Formula; Symmetry; Functional; Result
Mg3Pd2Cu; Cmmm; DFT-r2SCAN; "4d-projected electron count per Pd site in the occupied bands 9.7; mean energy of the filled palladium 4d states measured from the Fermi level -3.24 eV; 3d-projected electron count per Cu site in the occupied bands 9.9; mean energy of the filled copper 3d states measured from the Fermi level -3.06 eV"
BaNi2InSn; P4/nmm; DFT-r2SCAN; "5p-projected electron count per Ba site in the occupied bands 5.9; mean energy of the filled barium 5p states measured from the Fermi level -13.31 eV; 3d-projected electron count per Ni site in the occupied bands 9.0; mean energy of the filled nickel 3d states measured from the Fermi level -1.48 eV; 5s-projected electron count per In site in the occupied bands 1.3; mean energy of the filled indium 5s states measured from the Fermi level -5.45 eV"
La4SiAsSe2; P2/m; r2SCAN+rVV10; "5d-projected electron count per La site in the occupied bands 2.0; 4f-projected electron count per La site in the occupied bands 0.2; mean energy of the filled lanthanum 4f states measured from the Fermi level -2.08 eV; 3p-projected electron count per Si site in the occupied bands 3.0; mean energy of the filled silicon 3p states measured from the Fermi level -1.28 eV; 4s-projected electron count per As site in the occupied bands 1.5"
YAg3; I4/mmm; DFT-r2SCAN; "4d-projected electron count per Y site in the occupied bands 2.2; mean energy of the filled yttrium 4d states measured from the Fermi level -2.38 eV; 4d-projected electron count per Ag site in the occupied bands 9.8; mean energy of the filled silver 4d states measured from the Fermi level -5.07 eV"
NaGaBr3; P21/m; r2SCAN+rVV10; "4s-projected electron count per Ga site in the occupied bands 1.1; normalized first moment of the occupied Ga 4s projected density of states about the VBM -5.85 eV; 4p-projected electron count per Ga site in the occupied bands 1.7; 4p-projected electron count per Br site in the occupied bands 5.4; normalized first moment of the occupied Br 4p projected density of states about the VBM -1.72 eV"
K2Cu2ZrTe4; C222; r2SCAN+rVV10; "5s-projected electron count per Te site in the occupied bands 1.8; normalized first moment of the occupied Te 5s projected density of states about the VBM -11.00 eV; 5p-projected electron count per Te site in the occupied bands 4.7; normalized first moment of the occupied Te 5p projected density of states about the VBM -2.55 eV"
C8H5F3OS; P2_1/c; r2SCAN+rVV10; "3p-projected electron count per S site in the occupied bands 3.9; normalized first moment of the occupied S 3p projected density of states about the VBM -2.49 eV; 2p-projected electron count per F site in the occupied bands 5.1; normalized first moment of the occupied F 2p projected density of states about the VBM -5.80 eV"
Zr2Mo3Cr; R-3m; DFT-r2SCAN; "4d-projected electron count per Zr site in the occupied bands 2.9; mean energy of the filled zirconium 4d states measured from the Fermi level -1.67 eV; 4d-projected electron count per Mo site in the occupied bands 5.3; mean energy of the filled molybdenum 4d states measured from the Fermi level -2.19 eV; 3d-projected electron count per Cr site in the occupied bands 5.0; mean energy of the filled chromium 3d states measured from the Fermi level -1.81 eV"